According to hybrid DFT (HSE06), Bi2AsS [R-3m] (remark: without LO-TO splitting) has a top zone-centre optical mode of 168 cm⁻¹.